DFT results

ZnNiF$_{6}$ in P312, No. 149
functional: r²SCAN+U
density: 4.63 g/cm³
energy above competing phases: 13 meV/atom

Sr$_{6}$GaGe in R$\bar{3}$, No. 148
functional: DFT-r2SCAN
density: 2.88 g/cm³
states at Fermi level: 0.762 per eV per atom